formula  symmetry  theory  result
K2V2O5  Cc  r2SCAN+U  volume 15.9 Å³ per atom
Cs2SiTe3  C2/m, no. 12  PBE  density 3.73 g/cm³; energy above competing phases 32 meV/atom; cohesive energy 2.89 eV/atom